DFT results

Task: estimate the DFT (PBEsol) result for AlBP2 [P-4m2].
Answer: ρ_calc 2.637 g cm⁻³, average nearest-neighbour interatomic distance 2.110 angstrom, cell parameter a 3.469 angstrom, cell length c 5.218 angstrom and average of the 4 shortest interatomic distances from the Al site 2.313 angstrom